formula  system  functional  remark  0 K dissociation energy [eV]
the gas-phase dissociation AlMe3(thf)⁺ → AlMe3⁺ + THF  thf: tetrahydrofuran  ωB97M-V//ωB97X-D3(BJ)  not checked against measurements  2.20
gas-phase dissociation MoO2Cl2(OMe2)⁺ (in loosely held pieces) → MoOCl2(OMe2) + O⁺  -  ωB97M-V//ωB97X-D3(BJ)  not checked against measurements  9.34
fragmentation of gaseous PO2Cl⁺ to PO2⁺ and a neutral Cl atom  -  ωB97M-V//ωB97X-D3(BJ)  not checked against measurements  2.25
gas-phase fragmentation of SiHClI⁺ to Cl⁺ and neutral SiHI  -  ωB97M-V//ωB97X-D3(BJ)  not checked against measurements  8.73
gas-phase dissociation WCl5(PMe3)⁺ → WCl4(PMe3)⁺ + Cl  -  ωB97M-V//ωB97X-D3(BJ)  not checked against measurements; far from the other functionals  2.09
COS⁻(g) → CO(g) + S⁻(g)  -  ωB97M-V//ωB97X-D3(BJ)  not checked against measurements; the ion is at best metastable  1.04
anion fragmentation (IrO(OH)2⁻ → IrO(OH) + OH⁻, gas phase)  -  ωB97M-V//ωB97X-D3(BJ)  not checked against measurements; a ground state's spin is unsure  3.09
gas-phase dissociation SiH2(SMe)⁻ → SiH(SMe) + H⁻  -  ωB97M-V//ωB97X-D3(BJ)  not checked against measurements  3.09
unimolecular decomposition TeCl(NCO)⁻ → Cl + Te(NCO)⁻ in vacuum  -  ωB97M-V//ωB97X-D3(BJ)  not checked against measurements  2.75
unimolecular decomposition TaCl2Br3⁻ → Cl + TaClBr3⁻ in vacuum  -  ωB97M-V//ωB97X-D3(BJ)  not checked against measurements  4.17
unimolecular decomposition La(SiH3)Cl2⁻ → Cl + La(SiH3)Cl⁻ in vacuum  -  ωB97M-V//ωB97X-D3(BJ)  not checked against measurements  5.56
gas-phase dissociation C2H5Br⁻ (in loosely held pieces) → CH2BrCH2⁻ (as loosely held pieces) + H  parent molecule: bromoethane  ωB97M-V//ωB97X-D3(BJ)  not checked against measurements  1.53